Simulation summary

freestanding (011)-oriented monoclinic Hf₀.₅Zr₀.₅O₂ (P21/c) thin film with a thickness of 8 cation layers, Hf and Zr in alternate planes, with 3 HF taken up on each face per 38 Å² cell by r2SCAN+rVV10 (remark: not checked against measurements; sensitive to the arrangement of H) => change from the bulk in the spacing between cation layers 7 and 8 (counted from the face with the higher vacuum level) 4.2 %
isolated slab with 8 metal-atom layers built from bulk P42/nmc HfO₂ in the (112) orientation, indexed on a 3.6 × 3.6 × 5.2 Å cell, with 3 × (O replaced by 2 F) on each face per 36 Å² cell by r2SCAN+rVV10 (remark: not checked against measurements; it may have no barrier to the lower form; only metastable) => change from the bulk in the spacing between cation layers 7 and 8 (counted from the face with the higher vacuum level) -2.5 %